[r²SCAN] La₂Cu₃GaAl₄ intermetallic (P4̄m2, no. 115): absorptive part ε2 of the interband dielectric function averaged from 800 to 2500 nm = 27